Computed values

Task: estimate the v2-sregTM result for tetragonal Ti2RuNi2Si5 (titanium ruthenium nickel silicide) (space group P4/mmm).
Answer: density of states within about 0.4 eV of the Fermi level 0.476 states/eV per atom

Q: What does vdW-DF-C09 give for cubic MoMnFeGa intermetallic (space group F-43m) (remark: without LO-TO splitting)?
A: The highest zone-center phonon frequency is 302 cm⁻¹.

Task: estimate the r²SCAN+D3(BJ) result for orthorhombic C2H4S2 (space group Pna2_1) (at 4.5 GPa).
Answer: volume 10.7 Å³ per atom

Q: What does optPBE-vdW give for orthorhombic Sc7Pd2Te2 (scandium palladium telluride) (space group Imm2) (on the lattice of Sc7Ni2Te2)?
A: The calculated band gap is 0.00 eV.

Task: estimate the DFT (r2SCAN) result for SnGeTe4 (space group P-42c) (remark: doubtful: it relaxed to a cell whose proportions differ from the given one's by over 8%).
Answer: lowest optical phonon at the zone centre (negative if imaginary) 33.63 cm⁻¹

Task: estimate the DFT-PBEsol result for monoclinic MnPt2Pd8 intermetallic (space group C2/m) (spins alternating (110) planes).
Answer: volume 14.5 Å³ per atom

Q: What does DFT (LDA) give for C36H22Br3N10 (space group P-1)?
A: The largest spin moment on one atom is 0.037 μB.

Task: estimate the PET-OMat-S (machine-learned potential) result for Ba6MgCu (space group I4/mmm).
Answer: elastic constant C44 7.61 GPa, Poisson's ratio (Hill average) 0.230, longitudinal speed of sound in a polycrystal 2.300 km/s, transverse speed of sound in a polycrystal 1.363 km/s and elastic Debye temperature 122.0 K

Task: estimate the DFT-PBE result for orthorhombic YCo3Si2 (yttrium cobalt silicide) (space group Imma).
Answer: calculated gap between filled and empty bands at the mesh's k-points, which can be wider than the band gap (0 if under 0.1 eV) 0.00 eV

Task: estimate the hybrid DFT (HSE06) result for triclinic ordered InAl0.5Ga0.5Se3 (space group P1) (+2.25% uniaxial strain along [001]).
Answer: longest distance from Se to its first shell of neighbours 2.657 Å

Q: What does hybrid DFT (HSE06) give for tetragonal MoCoSi (molybdenum cobalt silicide) (space group P4/nmm)?
A: The density of states within about 0.2 eV of the Fermi level is 0.289 states/eV per atom, the shear modulus (Hill average) is 148.1 GPa, the Young's modulus (Hill average) is 374.9 GPa, the energy relative to the Pnma structure is 53.22 meV/atom, the Poisson's ratio (Hill average) is 0.266 and the longitudinal speed of sound in a polycrystal is 7.520 km/s.

Task: estimate the DFT (LDA) result for Zn3Hg2S4Se (space group I-4m2).
Answer: hole mass (harmonic mean over directions) 0.177 m_e

Task: estimate the DFT (r2SCAN) result for rhombohedral BiVH6 (bismuth vanadium hydride) (space group R-3).
Answer: mean distance to the nearest neighbour 1.821 Å and mean distance from the H site to its first shell of neighbours 1.779 Å

Q: What does DFT (r2SCAN) give for monoclinic ordered Sc0.75Al0.25N (space group P2/m) (-0.75% biaxial strain in the (100) plane)?
A: The calculated smallest direct gap is 0.610 eV.

Task: estimate the HSE12s result for tetragonal AgAlGeO4 (space group I-4) (I-4 order with 33% unlike pairs).
Answer: calculated band gap 2.73 eV

Q: What does PET-MAD-S 1.6 (machine-learned potential) give for AuZnGa2 (space group Cmcm)?
A: The volume is 17.5 Å³ per atom.

Q: What does DFT-PBEsol give for tetragonal K4Cd4As2BiSb (space group I4mm)?
A: The lowest optical phonon at the zone centre (negative if imaginary) is 36.33 cm⁻¹.

Task: estimate the vdW-DF-cx result for tetragonal Mn2Au3 intermetallic (space group I4/mmm) (remark: doubtful: it includes the strain energy of another functional's geometry).
Answer: formation energy 0.01 eV per atom

Q: What does hybrid DFT (HSE06) give for ZnInGeN3 (space group Cc)?
A: The calculated smallest direct gap is 2.234 eV and the hole mass (harmonic mean over directions) is 0.427 m_e.

Q: What does DFT-PBEsol give for orthorhombic Nb8Fe intermetallic (space group Fmmm) (remark: without LO-TO splitting)?
A: The highest zone-center phonon frequency is 223 cm⁻¹.

Q: What does HSEsol give for Hf2ZrCo3 (space group P4/mmm)?
A: The density of states within about 0.2 eV of the Fermi level is 0.325 states/eV per atom, the spin polarisation near the Fermi level is 55.74 % and the largest spin moment on one atom is 1.604 μB.

Q: What does PET-OMAD-S (machine-learned potential) give for tetragonal Pb4HgS5 (lead mercury sulfide) (space group I4) (remark: without LO-TO splitting)?
A: The highest zone-center phonon frequency is 218 cm⁻¹.

Q: What does PET-OMat-S (machine-learned potential) give for tetragonal Rh4Cu2In2BC (space group I4/mmm)?
A: The formation energy is -0.13 eV per atom.

Task: estimate the DFT-PBEsol result for cubic Mn4FeRu3Ni4Sn4 (space group P-43m).
Answer: volume 13.9 Å³ per atom